Calculated properties

Calculations on the potassium lithium sulfide KLiS in P-6m2 with G0W0+BSE yield a refractive index at 589 nm with excitons of 1.949.